1. TiCuAu8 (C2/m): SG4 (remark: doubtful: it includes the strain energy of another functional's geometry) mixing energy relative to TiAu9 and TiCu9 in the C2/m structure -26.40 meV per atom